PbCdS2 (R3m) was studied in rSCAN, where its computed band gap equals 1.31 eV. A two-dimensional (2D) nanosheet of titanium trifluoride (TiF3) (biaxially strained in plane by -2%) was studied in PBEsol, where its spin polarization around the Fermi energy equals 100 % and its maximum local spin moment equals 0.789 Bohr magnetons. ordered Sr0.5Ca0.5HfO3 (I-42m) was studied in PBEsol, where its average volume per atom equals 13.1 A^3/atom. Sn2C (P-3m1) was studied in PBE, where its electronic density of states near the Fermi level (within about 0.2 eV) equals 0.545 states/eV per atom.